DFT results

We ran r²SCAN on an O vacancy holding one H in amorphous InGaZnO4 of low density (5.24 g/cm³) (charge -1, with H bonded to Ga at 1.64 Å, Ga at 1.84 Å, and 2.67 Å from the nearest O) (remark: a learned potential made the glass; this method's wavenumbers just missed their lab check) and found that its harmonic ν_max of H is 1584 cm^-1 and its Bader charge of the hydrogen atom is -0.46 e.
We ran r²SCAN on interstitial H in amorphous Ga-Zn oxide (Ga:Zn = 1:1) (charge -1, with H bonded to Ga at 1.56 Å, Zn at 2.09 Å, and 2.52 Å from the nearest O) (remark: a learned potential made the glass; this method's wavenumbers just missed their lab check) and found that its harmonic ν_max of H is 1895 cm^-1 and its Bader charge of the hydrogen atom is -0.42 e.
When interstitial H in amorphous In-Ga-Zn oxide (In:Ga:Zn = 5:1:6) (charge -1, with H bonded to In at 1.84 Å, Zn at 2.21 Å, and 2.63 Å from the nearest O) is calculated with r²SCAN (remark: a learned potential made the glass; this method's wavenumbers just missed their lab check), the harmonic ν_max of H is 1358 cm^-1 and the Bader charge of the hydrogen atom is -0.41 e.
We ran r²SCAN on substitutional hydrogen on an oxygen site (H_O) in amorphous Ga2O3 (charge state +1, H bonded to two Ga atoms (1.56 and 1.92 Å), closest O 2.17 Å away from H) (remark: a learned potential made the glass; this method's wavenumbers just missed their lab check) and found that its harmonic ν_max of H is 1987 cm^-1 and its Bader charge of the hydrogen atom is -0.46 e.
We ran r²SCAN on H_O in a-InZnO (In:Zn = 1:2) (charge: -1, H–Zn bond: 1.76 Å, H–In bond: 1.91 Å, nearest O to H: 2.54 Å) (remark: a learned potential made the glass; this method's wavenumbers just missed their lab check) and found that its harmonic ν_max of H is 1226 cm^-1 and its Bader charge of the hydrogen atom is -0.48 e.
We ran r²SCAN on H_O in a-InZnO (In:Zn = 1:3) (charge state +1, H–Zn bonds 1.76 and 1.78 Å, H–In bond 2.34 Å, shortest H–O distance 2.77 Å) (remark: a learned potential made the glass; this method's wavenumbers just missed their lab check) and found that its harmonic ν_max of H is 1220 cm^-1 and its Bader charge of the hydrogen atom is -0.49 e.
We ran r²SCAN on H_O in a-InGaO (In:Ga = 1:1) (charge state -1, H bonded to two Ga atoms (1.62 and 1.89 Å), closest O 2.50 Å away from H) (remark: a learned potential made the glass; this method's wavenumbers just missed their lab check) and found that its harmonic ν_max of H is 1677 cm^-1 and its Bader charge of the hydrogen atom is -0.48 e.
When H_i in a-In-Ga-Zn-O (In:Ga:Zn = 2:2:1) (charge state -1, H bonded to two In atoms (1.89 and 1.91 Å), closest O 2.62 Å away from H) is calculated with r²SCAN (remark: a learned potential made the glass; this method's wavenumbers just missed their lab check), the harmonic ν_max of H is 1560 cm^-1 and the Bader charge of the hydrogen atom is -0.48 e.
When H_O in a-GaZnO (Ga:Zn = 1:5) (charge: +1, H–Ga bond: 1.61 Å, H–Zn bond: 1.78 Å, nearest O to H: 2.60 Å) is calculated with r²SCAN (remark: a learned potential made the glass; this method's wavenumbers just missed their lab check), the harmonic ν_max of H is 1766 cm^-1 and the Bader charge of the hydrogen atom is -0.45 e.
When interstitial H in amorphous In-Ga-Zn oxide (In:Ga:Zn = 1:2:1) (charge -1, with H bonded to Zn at 1.66 Å, Zn at 1.68 Å, In at 2.36 Å, and 2.56 Å from the nearest O) is calculated with r²SCAN (remark: a learned potential made the glass; this method's wavenumbers just missed their lab check), the harmonic ν_max of H is 1704 cm^-1 and the Bader charge of the hydrogen atom is -0.46 e.
When H_i in a-In-Ga-Zn-O (In:Ga:Zn = 10:1:1) (charge state -1, H bonded to two In atoms (1.82 and 1.93 Å), closest O 2.72 Å away from H) is calculated with r²SCAN (remark: a learned potential made the glass; this method's wavenumbers just missed their lab check), the harmonic ν_max of H is 1608 cm^-1 and the Bader charge of the hydrogen atom is -0.42 e.
When interstitial H in amorphous In-Ga oxide (In:Ga = 2:1) (charge -1, with H bonded to Ga at 1.60 Å, and 2.45 Å from the nearest O) is calculated with r²SCAN (remark: a learned potential made the glass; this method's wavenumbers just missed their lab check), the harmonic ν_max of H is 1728 cm^-1 and the Bader charge of the hydrogen atom is -0.44 e.
We ran r²SCAN on interstitial H in amorphous In2O3 (charge -1, with H bonded to In at 1.83 Å, In at 2.23 Å, and 2.67 Å from the nearest O) (remark: a learned potential made the glass; this method's wavenumbers just missed their lab check) and found that its harmonic ν_max of H is 1419 cm^-1 and its Bader charge of the hydrogen atom is -0.45 e.
We ran r²SCAN on H_O in a-InGaO (In:Ga = 1:2) (charge state +1, H bonded to two Ga atoms (1.54 and 2.11 Å), closest O 2.37 Å away from H) (remark: a learned potential made the glass; this method's wavenumbers just missed their lab check) and found that its harmonic ν_max of H is 2006 cm^-1 and its Bader charge of the hydrogen atom is -0.43 e.
When H_O (one H on an O site) in amorphous In-Ga-Zn oxide with In:Ga:Zn = 3:1:2 (charge state -1, H bonded to two In atoms (1.98 and 2.08 Å), closest O 2.53 Å away from H) is calculated with r²SCAN (remark: a learned potential made the glass; this method's wavenumbers just missed their lab check), the harmonic ν_max of H is 1110 cm^-1 and the Bader charge of the hydrogen atom is -0.49 e.
We ran r²SCAN on H_O (one H on an O site) in amorphous In-Ga-Zn oxide with In:Ga:Zn = 2:1:2 (charge state +1, H–Zn bond 1.87 Å, H–In bonds 1.97 and 2.18 Å, shortest H–O distance 2.71 Å) (remark: a learned potential made the glass; this method's wavenumbers just missed their lab check) and found that its harmonic ν_max of H is 1194 cm^-1 and its Bader charge of the hydrogen atom is -0.48 e.
When H_O (one H on an O site) in amorphous In-Ga-Zn oxide with In:Ga:Zn = 4:2:3 (charge state +1, H bonded to two In atoms (1.89 and 1.90 Å), closest O 2.60 Å away from H) is calculated with r²SCAN (remark: a learned potential made the glass; this method's wavenumbers just missed their lab check), the harmonic ν_max of H is 1604 cm^-1 and the Bader charge of the hydrogen atom is -0.47 e.
When H_O (one H on an O site) in amorphous In-Ga-Zn oxide with In:Ga:Zn = 1:4:1 (charge state -1, H bonded to two Ga atoms (1.64 and 1.92 Å), closest O 2.30 Å away from H) is calculated with r²SCAN (remark: a learned potential made the glass; this method's wavenumbers just missed their lab check), the harmonic ν_max of H is 1593 cm^-1 and the Bader charge of the hydrogen atom is -0.49 e.
We ran r²SCAN on H_i in a-In-Ga-Zn-O (In:Ga:Zn = 1:3:6) (charge: -1, H–Zn bond: 1.67 Å, H–In bond: 1.91 Å, nearest O to H: 2.54 Å) (remark: a learned potential made the glass; this method's wavenumbers just missed their lab check) and found that its harmonic ν_max of H is 1520 cm^-1 and its Bader charge of the hydrogen atom is -0.43 e.
When an O vacancy holding one H in amorphous In-Zn oxide (In:Zn = 5:1) (charge +1, with H bonded to In at 1.90 Å, In at 1.91 Å, and 2.42 Å from the nearest O) is calculated with r²SCAN (remark: a learned potential made the glass; this method's wavenumbers just missed their lab check), the harmonic ν_max of H is 1330 cm^-1 and the Bader charge of the hydrogen atom is -0.44 e.
We ran r²SCAN on H_i in a-In-Ga-Zn-O (In:Ga:Zn = 1:3:2) (charge: -1, H–Zn bond: 1.61 Å, H–In bond: 2.06 Å, nearest O to H: 2.35 Å) (remark: a learned potential made the glass; this method's wavenumbers just missed their lab check) and found that its harmonic ν_max of H is 1565 cm^-1 and its Bader charge of the hydrogen atom is -0.44 e.
When hydrogen interstitial (H_i) in amorphous In-Zn oxide with In:Zn = 1:5 (total charge -1, H lying 2.40 Å from the closest O and forming bonds of 1.58, 1.81 and 2.16 Å to Zn) is calculated with r²SCAN (remark: a learned potential made the glass; this method's wavenumbers just missed their lab check), the harmonic ν_max of H is 1651 cm^-1 and the Bader charge of the hydrogen atom is -0.41 e.
When H_i in a-In-Ga-Zn-O (In:Ga:Zn = 2:1:3) (charge state -1, H bonded to two Zn atoms (1.68 and 1.86 Å), closest O 2.66 Å away from H) is calculated with r²SCAN (remark: a learned potential made the glass; this method's wavenumbers just missed their lab check), the harmonic ν_max of H is 1371 cm^-1 and the Bader charge of the hydrogen atom is -0.44 e.
When hydrogen interstitial (H_i) in amorphous Ga-Zn oxide with Ga:Zn = 1:2 (charge: -1, H–Ga bond: 1.63 Å, H–Zn bond: 1.80 Å, nearest O to H: 2.31 Å) is calculated with r²SCAN (remark: a learned potential made the glass; this method's wavenumbers just missed their lab check), the harmonic ν_max of H is 1655 cm^-1 and the Bader charge of the hydrogen atom is -0.44 e.